Calculated properties

According to rev-vdW-DF2, H2* → 2 H* on Si-terminated tetragonal WSi2(112) with 9.6 Cl atoms per nm² preadsorbed (periodic surface cell of 1.24 square nanometres) (remark: not checked against measurements; a stray imaginary mode, so a lower structure may lie near; the surface itself rearranges; the layer rearranges into a lower form than its reference; the search may have missed a lower arrangement of the layer; may include a further rebuilding of the surface) has a ΔrE for separately adsorbed species of -0.17 eV. At the PBEsol + harmonic transition-state theory on rescaled r²SCAN geometries and vibrations level, an extra Cl atom in amorphous Ta4N5 (mean over cells, no tunneling) (remark: not checked against measurements; a most stable site has a host atom moved to another place, and a lower one may have been missed; an unconverged hop may be higher; leaves out a cell with no converged saddle; for H in metallic glasses such barriers are mostly above the measured ones; a learned potential made the glass; may be off by several orders of magnitude) shows a common logarithm of the diffusion coefficient D (m² s⁻¹) at 25 °C of -73.6, a common logarithm of the diffusion coefficient D (m² s⁻¹) at 100 °C of -60.2 and a common logarithm of the diffusion coefficient D (m² s⁻¹) at 400 °C of -36.4. According to ωB97M-V//r²SCAN+rVV10, ClF3 adsorbed on bare wurtzite ZnO(10-10) (coverage 0.75 per nm², intact) (remark: not checked against measurements; at best metastable, as a reacted form is lower in r2SCAN+rVV10) has an adsorption energy (negative if bound) of -1.63 eV. According to HSE, Au on Si's site next to interstitial Mn in diamond cubic Si (Fd-3m) (charge +1, spin 3/2, about C3v symmetry, nucleus: Si with 4 Si at 2.33 to 2.36 Å, 6.01 Å from the atom with the most spin, mean of 3 alike) (remark: may be spin-contaminated; sensitive to the k-mesh; the isotropic part lacks core polarization) has an isotropic part of the ²⁹Si hyperfine tensor of 3.49 MHz and an anisotropic HF interaction constant b for ²⁹Si (defined by A∥ = a + 2b) of 1.08 MHz. According to LAK on r²SCAN geometries, a Zn atom (neighbours O at 1.87, 1.95, 1.97 and 2.45 Å; nearest metal Zn at 2.74 Å; 2.5 Å from the defect) at an O vacancy (charge +2; the missing O was bonded to 4 Zn; nearest metals Zn at 2.3 Å, Zn at 2.5 Å, Zn at 2.7 Å, Zn at 2.7 Å and Ga at 3.3 Å) in a-Ga-Zn-O (cation ratio Ga:Zn = 1:1) (remark: such values missed their lab check; a learned potential made the glass) has a ⁶⁷Zn NMR quadrupolar coupling parameter C_Q of 46.4 MHz and an electric field gradient asymmetry parameter of 0.51. At the harmonic transition-state theory on RPBE//rev-vdW-DF2 level, the reaction Ir(EtCp)(cod)* → Ir(EtCp)* + cod* on Ir(111) precovered with 0.6 (EtCp) per nm² (1.61 nm² cell, cod: 1,5-cyclooctadiene) (remark: a lower path, on which other bonds change too, may exist; DFT didn't follow the whole path; may be too fast, as any rise to the separated fragments isn't counted) shows a common logarithm of the reaction probability per surface collision from the gas phase at 300 °C, layer blocking not included of -25.4. At the GGA-PBEsol level, polar orthorhombic (Pca21) Hf0.5Zr0.5O2 with Y on 3.12% of the cation sites and P on 3.12% of the cation sites (stress-free, one quasi-random Hf15Zr15YPO64 cell) (remark: not checked against measurements) shows an a-axis length of 5.257 Å, a lattice constant b of 5.041 Å and a lattice constant c of 5.076 Å. According to HSE, an O vacancy with added 2 H near the interface of HfO2 on GaN(0001) (0.8 Å into the amorphous HfO2 from interface 1, the Ga face, (0001), of GaN against HfO2) (remark: one site in one model; one charge is only metastable; the passivant doesn't stay bonded at the defect; this method missed its lab check) has an energy of the +2/+1 transition level relative to the valence-band edge of GaN of 4.64 eV. At the binary-encounter-Bethe (BEB) theory on G0W0 levels//ωB97X-D3(BJ) level, gaseous SiCl3 (name: silicon trichloride) (remark: not checked against measurements) shows a total ionisation cross section σ_ion for 70 eV electrons of 13.0 Å², a total ionisation cross section σ_ion for 100 eV electrons of 12.3 Å², a total ionisation cross section σ_ion for 200 eV electrons of 9.38 Å², a total ionisation cross section σ_ion for 500 eV electrons of 5.31 Å² and a total ionisation cross section σ_ion for 1000 eV electrons of 3.17 Å². At the r²SCAN ΔSCF on r²SCAN+rVV10 geometries level, a surface O atom (bonded to 2 Ga, and to Hf of the adsorbate; 0.1 Å below the adsorbate-free surface's top heavy atom) beside intact adsorbed HfCl4 on bare β-Ga2O3(010) (coverage 0.73 per nm²) (remark: its lab check passed, but had no case like this; the surface is metastable, as it has a lower form; at best metastable, as a reacted form is lower; a bond of the surface opens) shows an EB(O 1s) (adsorbate-free surface E_vac = 0, calibrated to one experimental line) of 536.78 eV, an O 1s chemical shift referenced to the substrate's own O 1s line of 0.44 eV, an initial-state component of the O 1s binding energy shift with respect to the substrate line of 0.56 eV and a final-state contribution to the O 1s core-level shift relative to the substrate peak of -0.12 eV. At the HSE06 (partly with r²SCAN force constants) + T-matrix level, a Na interstitial (Na_i) in cubic BAs (in the q = +1 charge state) (remark: not checked against measurements) shows a lowest-lying phonon scattering resonance frequency, phase-shift derived, sharp or broad of 8.1 THz. According to LAK with a full core hole on r²SCAN geometries, an O atom (neighbours In at 2.05 Å (which has 5 O), Zn at 2.05 Å (4 O), Zn at 2.06 Å (4 O), In at 2.16 Å (5 O); 2.5 Å from the defect) at an O vacancy (charge +2; the missing O was bonded to 2 In and 2 Zn; nearest metals In at 2.3 Å, In at 2.5 Å, Zn at 2.5 Å, Zn at 2.7 Å and Zn at 2.8 Å) in amorphous indium gallium zinc oxide with an atomic ratio of In:Ga:Zn = 5:1:3 (remark: such values missed their lab check; a learned potential made the glass; includes a lasting rearrangement of the glass) has an O K-edge absorption onset shift relative to the same atom without the defect of 0.41 eV and a shift of the intensity-weighted mean energy of the O K-edge absorption vs. the same atom with the defect absent of -0.27 eV. According to rev-vdW-DF2, the decomposition of chemisorbed or physisorbed CH3CH2CHC to surface-bound CH3CHCHC and H on Co/Si-terminated CoSi2(110) (remark: not checked against measurements) has a ΔrE for separately adsorbed species of 0.20 eV. At the PBEsol on rescaled r²SCAN geometries level, interstitial S in TiAl3 (I4/mmm) (most stable site, S next to 2 Ti and 4 Al, S taken from S2 gas) (remark: not checked against measurements) shows a solution energy without ZPE correction of 0.84 eV and a solution energy including r2SCAN zero-point energy of 0.88 eV. At the rev-vdW-DF2 level, the band of the O-H stretch of OH bonded to Ga and In (2 modes per cell) at the reacting site before the step O-H* + AlMe3 → O-AlMe2* + CH4 on amorphous InGaZnO4 with a surface OH density of 6.9 nm⁻² (slab model with a cell area of 1.2 nm²) (remark: not checked against measurements; one small patch, and a learned potential made the glass) shows an IR intensity per cell with the field normal to the surface of 35 km/mol. At the r²SCAN level, near-interfacial O_i defect in an a-HfO2/a-In2O3 stack (1.7 Å into the amorphous HfO2 from interface 2, bonded to 2 In + 1 O at charge +2, bonded to 2 Hf + 1 In at charge -2) (remark: one site in one model; not converged with the cell's size; its depth differs with its charge; the same calculation in HSE06 missed its lab check) shows a defect effective U parameter centered on charge state +1 of -0.23 eV. At the HSE06-D3(BJ)//r²SCAN+rVV10 level, the etch step (*N)2(*NH)SiH + HF(g) + H2O(g) → (*N)2(*NH)SiF + H2(g) + H2O(g) (HF replacing H, with H2O as the proton's relay) on β-Si3N4(0001) with 6.0 NH2 and 6.0 NH per nm² (1.50 nm² cell) (remark: not checked against measurements) shows an E_coads (both molecules before reaction, negative when bound) of -1.31 eV. At the G0W0@ωB97X-D3(BJ)//ωB97X-D3(BJ) level, gaseous YCl3(NH3) (name: amminetrichloroyttrium) (remark: not checked against measurements) shows an IE of occupied level 7, numbered from the top with degenerate levels merged of 23.5 eV, an IE of occupied level 8, numbered from the top with degenerate levels merged of 23.8 eV, an IE of occupied level 9, numbered from the top with degenerate levels merged of 30.1 eV and an IE of occupied level 10, numbered from the top with degenerate levels merged of 33.3 eV. At the HSE level, a complex of a H interstitial and Ga on the Si site (H_i–Ga_Si) in zinc blende SiGe (an ordered alloy, charge -1, spin 1/2, about Cs symmetry, nucleus: Ga with 4 Ge at 2.40 to 2.41 Å, part of the defect, 4.36 Å from the atom with the most spin) (remark: this charge is never the stable one; probably depends on the cell's size; the isotropic part lacks core polarization) shows a ⁶⁹Ga isotropic hyperfine coupling of -5.63 MHz and a Ga-69 dipolar hyperfine constant A_dip (A∥ = A_iso + 2A_dip) of -0.54 MHz. According to PBE0-D3(BJ) on r²SCAN+rVV10 geometries, the reaction P=O + H2 → P(H)-OH of one molecule with one P=O bond in borophosphosilicate glass with three B and two P to 14 Si (modelled as Si28B6P4O75) (at one 1.46 Å bond picked as typical, with the attacked P bonded to 4 O, and the double bond's O to 1 P) (remark: the same calculation in r2SCAN+rVV10 missed its lab check on reaction energies; the glass is a bond-switching model) has a reaction energy relative to the gas-phase molecule and the pristine glass (negative = exothermic) of 0.50 eV. According to rev-vdW-DF2 with spin-orbit coupling, 5L MoSe2 with AbA-BcB-CaC-AbA-CaC stacking (site order: bottom to top, uppercase = anion) (remark: not checked against measurements) has a conduction band edge Ec at 0.56 of the Γ–K distance from the zone center, relative to the vacuum level on the upper side of -4.338 eV, a share of the CBM partial charge density in layer 1 from the bottom of 26 %, a share of the CBM partial charge density in layer 2 from the bottom of 39 %, a share of the CBM partial charge density in layer 3 from the bottom of 24 %, a share of the CBM partial charge density in layer 4 from the bottom of 9 % and a share of the CBM partial charge density in layer 5 from the bottom of 3 %. At the r²SCAN ΔSCF level, an O atom (neighbours Ga at 1.88 Å (which has 4 O), Ga at 1.88 Å (4 O), Ga at 1.94 Å (4 O)) in a-In-Ga-O (cation ratio In:Ga = 1:5) (defect-free, melt-quenched sample 5) (remark: not checked against measurements; a learned potential made the glass) shows an O 1s core-level shift (CLS) from the mean O binding energy in the pristine film of 0.52 eV. At the PBEsol at r²SCAN's lattice level, C on O's site next to C on O's site in α-Al2O3 (R-3c) (charge +1, C1 symmetry, local vibrational mode: the only one, mainly a stretch of C-C) (remark: its lab check passed, but had no case like this) shows a vibrational frequency in the harmonic approximation of 1510 cm^-1. At the HSE06 on r²SCAN geometries level, a Zn atom (bonded to 3 O; to 4 O without the defect; 1.46 Å from the defect) at an O vacancy (charge 0; the missing O was bonded to 1 In and 3 Zn; nearest metals Zn at 1.5 Å, In at 1.9 Å, Zn at 2.3 Å, Zn at 2.5 Å and Zn at 3.7 Å) in amorphous indium gallium zinc oxide with an atomic ratio of In:Ga:Zn = 2:1:2 (remark: such values missed their lab check; a learned potential made the glass; the sign means little, as η is near 1) shows a ⁶⁷Zn NMR quadrupolar coupling parameter C_Q of 19.0 MHz. At the RPBE on rescaled PBEsol geometries level, the close-packed steps (A and B in turn) on the (0001) surface of Co (P63/mmc) (unreconstructed, one layer high, from the vicinal (0 1 -1 10) surface with terraces 10.6 Å wide, mean of two alternating steps) (remark: such dipoles came out smaller than the few measured ones) shows a dipole moment per step-edge period μ_step (positive for a work function decrease) of 0.177 D. At the r²SCAN level, interstitial O near the interface of amorphous HfO2 on amorphous InGaZnO4 (1.1 Å into the amorphous InGaZnO4 from interface 1, bonded to 1 Hf + 1 O + 1 Zn at charge +2, bonded to 2 In + 1 Zn at charge -2, Fermi level at the VBM of amorphous InGaZnO4, against O2 molecules) (remark: one site in one model; includes a wider rearrangement of the stack; the defect moves or rebonds away from this site; not converged with the cell's size; not checked against measurements) shows a formation energy (q = +2) of -0.16 eV, a formation energy (q = -1) of 1.08 eV and a formation energy (q = -2) of 1.87 eV. At the GGA-PBEsol level, the band of the Si-O stretch of OH bonded to Si (mixed with the motion of the slab's own bonds; 2 modes per cell) at the reacting site before the step O-HfCl3* + NH3 → O-HfCl2(NH2)* + HCl (earlier: HfCl4 binds at O-H and loses Cl as HCl) on α-cristobalite SiO2(101) with 4.9 single silanols per nm² (1.6 nm² cell) (remark: such values missed their lab check in r2SCAN+rVV10) shows a mean harmonic wavenumber weighted by IR intensity of 969 cm^-1. At the rev-vdW-DF2 on r²SCAN+rVV10 geometries level, the reaction Al-O + HBr → Al-Br + H-O of one molecule with one Al-O bond in Al3O3N (amorphous) (attack on Al bonded to 4 O and 1 N, at one 1.95 Å bond chosen for a low-energy TS, the leaving O linking 3 Al with angles of 109° and 138° to that bond) (remark: the same calculation in r2SCAN+rVV10 missed its lab check on reaction energies; a learned potential made the glass; other bonds change too; the search is unsure in glasses with a metal; the molecule falls apart with no barrier) shows a reaction energy relative to the gas-phase molecule and the pristine glass (negative = exothermic) of 1.52 eV. At the PBEsol with a finer k-mesh on r²SCAN+rVV10 geometries level, a short-circuited Al(111)/wurtzite Al0.86B0.14N(0001)/Al(111) capacitor (8 cation monolayers, chemically ordered with zigzag rows of the minor cation, single-domain state, abrupt contacts to fcc Al strained onto the film) (remark: the same calculation in r2SCAN+rVV10 missed its lab check; the electrode is strained by up to 5.2%; an electrode reconstructed; includes any change in the interface's bonding) shows a change in the interfacial barrier EC − EF on ferroelectric switching (P away from minus toward the electrode) of -0.04 eV. At the TASK on r²SCAN+rVV10 geometries level, the short-circuited TiN(111)/Pca2_1-Hf0.5Zr0.5O2(001)/TiN(111) heterostructure with each electrode terminated by its N plane (8 cation planes thick, ordered alloy, rock-salt TiN strained to fit the film, abrupt single-domain model, polarization counted from cubic fluorite, with 1/2 O added and 1/2 H added for each outermost cation at its top interface, polarized toward the top interface) (remark: not checked against measurements; an electrode reconstructed; an electrode reconstructed in the reference capacitor) shows a change in electron barrier height at the top interface relative to the stoichiometric interface of -1.96 eV. At the HSE06 ΔSCF level, an O atom (bonded to 2 Si at 1.67 to 1.71 Å and 1 Hf at 2.79 Å; 5.0 Å from the defect's centre; 1.1 Å into the amorphous SiO2 from the interface) at an O vacancy (charge +2; 2.5 Å into the monoclinic HfO2 from the interface) in a stack of amorphous SiO2 with a monoclinic HfO2(001) overlayer (remark: atoms' shifts narrowly missed their lab check; one small model of the interface; includes this model's interface dipole) shows an O 1s CLS vs. the average BE in the defect-free m-HfO2 interior of 2.21 eV. At the PBEsol on HSE06 geometries level, Hg on the Zr site (Hg_Zr) in m-ZrO2 (charge -1, spin 1/2, about C1 symmetry, nucleus: O with 2 Zr at 2.08 to 2.11 Å and 1 Hg at 2.20 Å, with the most spin) (remark: this charge is never the stable one) shows an isotropic ¹⁷O HFCC of -33.9 MHz, an anisotropic ¹⁷O hyperfine coupling constant b (A∥ = a + 2b) of -43.7 MHz, a nuclear quadrupole coupling constant of ¹⁷O of -6.16 MHz and a net unpaired spin inside the atomic Voronoi polyhedron of 0.280 electrons.